* Al2Sc2YN5 (R3m): DFT-LDA (remark: doubtful: the gap is so narrow that the bands may be inverted) hole mass (harmonic mean over directions) 0.429 m_e
* Ga2In2P3As (Pmm2), [100] axis strained by +2%, remaining dimensions unchanged: DFT-LDA mean electron mass 0.04 electron masses